Calculated properties

W2GeSi3 (Amm2), +2% uniaxial strain along [100], other dimensions held by DFT (PBE) → average distance from each atom to its closest neighbor 2.627 angstrom, shortest W–neighbor distance in the first coordination shell 2.629 angstrom, longest W–X distance (X = first-shell neighbor) 2.723 angstrom
LiLaMn2F8 (I422) by PBE+U → heat of formation -3.4 eV atom⁻¹
lanthanum lutetium aluminum oxide (LaLuAl₂O₆) (I-42m), biaxially strained by -1.5% in the (001) plane by DFT (PBE) → computed direct gap E_g,dir 3.754 eV
chromium(II) bromide (P-1), biaxially strained by +1% in the (001) plane by SevenNet-l3i5+D3(BJ) (machine-learned potential) → strain energy 1.116 meV atom⁻¹, ⟨σ_∥⟩ (tension positive) 0.679 GPa
Cd2AlNbS6 (R3) by LAK (remark: doubtful: it includes the strain energy of another functional's geometry) → heat of formation -1.0 eV atom⁻¹
rutile TiO2 (P42/mnm), +3% biaxial strain in the (001) plane by DFT-LDA → orientationally averaged effective hole mass (harmonic average) 1.820 mₑ [expt.: unstrained TiO2 (anatase, I41/amd): hole mass 0.8 m_e]
Mn₂Sb₂Te₅ (P-3m1), NSP calculation by DFT-LDA → density of states within about 0.2 eV of the Fermi energy 1.008 states/eV per atom
lead molybdenum tungsten oxide (Pb₂MoWO₈) (I-4), -3% strain along the [110] axis, no transverse cell relaxation by DFT (PBEsol) → strain energy 6.538 meV atom⁻¹, longitudinal stress in uniaxial tension (+) or compression (−) -4.576 GPa